DFT results

Crystal & Space group & Functional & Remark & Energy relative to the composition-weighted average of AlSb and BSb in their P42/mnm forms [meV per atom] \\
\hline
AlB7Sb8 & #44 & LAK & doubtful: it includes the strain energy of another functional's geometry & 106.9 \\